Computed values

Formula, System, Functional, Remark, "Segregation energy at the most stable site, relative to a substitutional site in bulk CuAl2 (negative = favorable segregation) [eV]"
Mg substituting for Cu at the (101)[010] symmetric tilt grain boundary in θ-CuAl2, one solute atom per 0.92 nm², DFT (PBEsol), not checked against measurements; a lower structure of the clean boundary exists, -0.23